DFT results

[HSE06 on r2SCAN geometries] amorphous InGaZnO4, In atom (bonded to 6 O; to 5 O without the defect; 3.64 Å from the defect) at interstitial H (charge +1; as a hydroxyl; nearest metals Zn at 2.3 Å, Zn at 2.3 Å, Zn at 2.5 Å, In at 2.6 Å and Ga at 2.9 Å) (remark: such values missed their lab check, which had only other elements; a learned potential made the glass): ¹¹⁵In quadrupole coupling C_Q (eQV_zz/h) = 438 MHz